DFT results

When Zr<sub>3</sub>Se<sub>2</sub> in I4/mmm is calculated with DFT-PBEsol (remark: without LO-TO splitting), the highest zone-center phonon frequency is 244 cm-1. We ran MACE-MPA-0 (machine-learned potential) on CdHg2ZnS4 in P3m1 (remark: without LO-TO splitting) and found that its highest zone-center phonon frequency is 289 cm-1. We ran PET-MAD-S 1.6 (machine-learned potential) on KMg2Cd2As3 in R-3m (remark: without LO-TO splitting) and found that its highest zone-center phonon frequency is 334 cm-1. We ran DFT-PBEsol on Ba<sub>2</sub>SrAl<sub>2</sub>As<sub>4</sub> in C2/m (remark: without LO-TO splitting) and found that its highest zone-center phonon frequency is 364 cm-1. We ran PET-OMAD-S (machine-learned potential) on MgCdHg<sub>3</sub>Te<sub>5</sub> in Imm2 (remark: without LO-TO splitting) and found that its highest zone-center phonon frequency is 255 cm-1. When Cd<sub>4</sub>ZnS<sub>4</sub>Te in R3m is calculated with PET-OMAD-S+D3(BJ) (machine-learned potential) (remark: without LO-TO splitting), the highest zone-center phonon frequency is 324 cm-1. When Pd<sub>3</sub>AuIn in Cmcm is calculated with DFT-PBEsol (remark: without LO-TO splitting), the highest zone-center phonon frequency is 200 cm-1. When Pd3NiSe8 in C2/m is calculated with rVV10 (remark: without LO-TO splitting), the highest zone-center phonon frequency is 232 cm-1. When PdSnSe<sub>3</sub> in P2<sub>1</sub>/m is calculated with rVV10 (remark: without LO-TO splitting), the highest zone-center phonon frequency is 192 cm-1. We ran PET-MAD-S 1.6 (machine-learned potential) on Sc<sub>2</sub>PtSn in P2<sub>1</sub>/m (remark: without LO-TO splitting) and found that its highest zone-center phonon frequency is 254 cm-1. We ran DFT-PBEsol on IrZn<sub>2</sub>Ge in P6<sub>3</sub>/mmc (remark: without LO-TO splitting) and found that its highest zone-center phonon frequency is 274 cm-1. We ran DFT-PBEsol on Be<sub>2</sub>HgZnTe<sub>4</sub> in P3m1 (remark: without LO-TO splitting) and found that its highest zone-center phonon frequency is 480 cm-1.